{"formula": "(10-10)-oriented trigonal Mn2Co3Ge surface", "sg": "#164", "case": "3.5 Å film", "xc": "PBEsol", "remark": "doubtful", "magnetic moment per atom [μ_B/atom]": 1.80}
{"formula": "(11-20)-oriented hexagonal Na2TaVSe4 surface", "sg": "#187", "case": "3.5 Å film", "xc": "r2SCAN", "E_vac − EF [eV]": 4.19}
{"formula": "Fr2Se3", "sg": "Cmc21", "case": "(110) surface, 19.5 Å film", "xc": "PBEsol", "valence band maximum below the vacuum level [eV]": 3.73}
{"formula": "rhombohedral Nb2V3Al", "sg": "#166", "case": "neutral aluminum antisite on the niobium site (Al_Nb), 24-atom cell, from the pure elements", "xc": "PBEsol", "formation energy [eV]": 0.42}
{"formula": "orthorhombic MnSnPb", "sg": "#46", "xc": "PBEsol+DMFT", "maximum long-time d-shell magnetic moment in the paramagnetic phase [μ_B]": 2.829, "largest instantaneous d-shell moment m_inst [μ_B]": 3.163}
{"formula": "SrCu3", "sg": "R-3m", "case": "Ag substituting for Cu (site 1 of 2), 16.7% Ag", "xc": "r2SCAN+rVV10", "electronic density of states near the Fermi level (within about 0.4 eV) [states/eV per atom]": 0.370}
{"formula": "tetragonal WSi", "sg": "#129", "xc": "OFR2", "electronic density of states near the Fermi level (within about 0.4 eV) [states/eV per atom]": 0.284}
{"formula": "cubic Gd2Hf2O7", "sg": "#227", "case": "substitutional bismuth impurity at the hafnium site (Bi_Hf), 1 in 8", "xc": "PBEsol", "total spin moment per cell [μ_B]": 55, "max. atomic spin moment ms [μ_B]": 6.859}
{"formula": "hexagonal BaAuSn", "sg": "#187", "xc": "r2SCAN", "remark": "doubtful: it relaxed to a cell whose proportions differ from the given one's by over 8%", "minimum optical phonon frequency ω_min at the Γ point (imaginary modes negative) [cm⁻¹]": 63.31}
{"formula": "tetragonal La2Zn7Ga", "sg": "#115", "case": "neutral vacancy on the lanthanum sublattice (V_La), 30-atom cell, from the pure elements", "xc": "r2SCAN", "formation energy [eV]": 3.96}
{"formula": "(110)-oriented monoclinic GeO2 surface", "sg": "#12", "case": "11.3 Å film", "xc": "SevenNet-0+D3(BJ) (machine-learned potential)", "E_surf [J m-2]": 1.76}
{"formula": "(100)-oriented tetragonal SrZn2GeSi surface", "sg": "#107", "case": "4.3 Å film", "xc": "r2SCAN", "calculated bandgap [eV]": 0.00}
{"formula": "Nb4Pt5Ge5", "sg": "P1", "xc": "DD-RSH-CAM", "calculated widest band gap in the vicinity of the Fermi level [eV]": 1.146, "calculated HOMO-LUMO gap [eV]": 1.146}
{"formula": "Zn3Se2Te", "sg": "I-4m2", "case": "(100) surface, 8.2 Å film", "xc": "HSE06", "E_surf [J m-2]": 0.30}
{"formula": "tetragonal Au2Ag", "sg": "#141", "case": "neutral gold self-interstitial (Au_i), 24-atom cell, Au-rich", "xc": "r2SCAN+SOC", "remark": "doubtful: it includes the strain energy of another functional's geometry", "formation energy [eV]": 3.78}
{"formula": "Hf3Ta4C7", "sg": "Cm", "case": "B substituting for C (site 6 of 7), 1 in 21", "xc": "r2SCAN", "electronic density of states near the Fermi level (within about 0.4 eV) [states/eV per atom]": 0.238}
{"formula": "Nb10Si6C", "sg": "P-31m", "case": "neutral Nb vacancy (site 2 of 3), 34-atom cell", "xc": "LDA", "electronic density of states near the Fermi level (within about 0.4 eV) [states/eV per atom]": 0.475}
{"formula": "stannite Cu2ZnGeS4", "sg": "I-42m", "case": "Ni substituting for Cu, 1 in 10", "xc": "PBEsol+DMFT", "maximum long-time d-shell magnetic moment in the paramagnetic phase [μ_B]": 0.898, "largest instantaneous d-shell moment m_inst [μ_B]": 1.044}
{"formula": "BaPtBiO6", "sg": "P312", "case": "neutral O interstitial, 27-atom cell, from the pure elements", "xc": "r2SCAN", "formation energy [eV]": 0.63}
{"formula": "orthorhombic LaNi2Al5", "sg": "#71", "case": "substitutional copper impurity at the nickel site (Cu_Ni), 1 in 8", "xc": "r2SCAN+rVV10", "electronic density of states near the Fermi level (within about 0.4 eV) [states/eV per atom]": 0.318}
{"formula": "tetragonal Sc3Fe2Cu", "sg": "#123", "xc": "SevenNet-0 (machine-learned potential)", "volume per atom [A^3/atom]": 16.0}
{"formula": "tetragonal In5Al2As7", "sg": "#119", "case": "substitutional mercury impurity at the indium site (Hg_In) (site 1 of 3), 1 in 10", "xc": "RS-DDH", "remark": "doubtful", "total spin moment per cell [μ_B]": 0.000, "max. atomic spin moment ms [μ_B]": 0.000}
{"formula": "trigonal Ba3SrNb2O9", "sg": "#164", "case": "substitutional rhenium impurity at the niobium site (Re_Nb), 25% Re", "xc": "PBEsol", "total spin moment per cell [μ_B]": 2}
{"formula": "rhombohedral In8PAs7", "sg": "#160", "case": "substitutional zinc impurity at the indium site (Zn_In) (site 8 of 8), 4.17% Zn", "xc": "r2SCAN", "a [Å]": 4.287, "unit-cell edge length c [Å]": 83.92, "average bond length at the dopant site (4 nearest neighbors) [Å]": 2.481, "ΔV/V (per-atom volumes) [%]": -1.121}
{"formula": "hexagonal SiBi3O7", "sg": "#173", "case": "neutral vacancy on the silicon sublattice (V_Si), 44-atom cell", "xc": "r2SCAN+rVV10", "electronic density of states near the Fermi level (within about 0.4 eV) [states/eV per atom]": 0.045}
{"formula": "(100)-oriented monoclinic Co2PtNi3Al6 surface", "sg": "#10", "case": "6.1 Å film", "xc": "PBEsol", "max. atomic spin moment ms [μ_B]": 0.000}
{"formula": "hexagonal Nb5MoC6", "sg": "#189", "xc": "PBEsol", "bulk elastic modulus [GPa]": 299}
{"formula": "rhombohedral CaTlSCl", "sg": "#160", "xc": "HSE06", "calculated bandgap [eV]": 3.28}
{"formula": "WMo2O8", "case": "neutral tungsten antisite on the molybdenum site (W_Mo) in a sheet, 33-atom cell", "xc": "PBEsol", "electronic density of states near the Fermi level (within about 0.4 eV) [states/eV per atom]": 0.278}
{"formula": "LaRhNiGa2", "sg": "P4/nmm", "xc": "r2SCAN+rVV10", "electronic density of states near the Fermi level (within about 0.2 eV) [states/eV per atom]": 0.514}
{"formula": "Pd4AuCu", "case": "film, in (110) orientation,, about 12 Å thick, with Li for the outermost Au", "xc": "AM05", "remark": "doubtful", "E_vac − EF [eV]": 4.52}
{"formula": "orthorhombic AuGaTe2", "sg": "#72", "case": "2D sheet, 2 layers", "xc": "PBEsol+D3", "valence band maximum below the vacuum level [eV]": 5.10}